Simulation summary

At the PET-OMat-S (machine-learned potential) level, FeZn2InN in No. 123 (remark: not the ground state) shows a C11 of 68.40 GPa, a C12 of 64.59 GPa, a C13 of 92.61 GPa, a C33 of 205.5 GPa and a C44 of -1.63 GPa.

According to PET-MAD-S 1.6 (machine-learned potential), Sr2CdAuZn4 in No. 6 has a cell volume per atom of 22.0 Å³/atom.

At the TASK level, Cs2KSbF6 in No. 225 shows a strong-absorption edge at α = 10 × 10⁴ cm⁻¹ of 5.789 eV, a R(589 nm) of 3.992 %, a refractive index at 589 nm of 1.499, an extinction coefficient k at 589 nm of 0.000, a refractive index at 193 nm of 0.327 and an extinction coefficient k at 193 nm of 1.115.

At the LDA level, Co3RuNi4Si4 in P-1 shows a mean density of states in a window of roughly ±0.4 eV centred on E_F of 0.786 states/eV per atom.